Simulation summary

ordered MgS0.6Se0.4 (space group R3m) by DFT (PBEsol) => mass density 2.607 g/cm3, average distance from each atom to its closest neighbor 2.475 Å, lattice constant a 4.081 Å, cell length c 49.77 Å, average nearest-neighbor distance at the 4-coordinate Mg site 2.496 Å
NaCl-type CdTe, +1% (001) biaxial strain by DFT (PBEsol) => mass density 7.337 g/cm3, average distance from each atom to its closest neighbor 2.973 Å, shortest Cd–X distance (X in the first shell) 2.973 Å, distance from Cd to its farthest first-shell neighbor 3.022 Å, (001) out-of-plane strain -0.642 % [experiment: unstrained CdTe (F-43m): density = 5.86 g/cm³ (300 K)]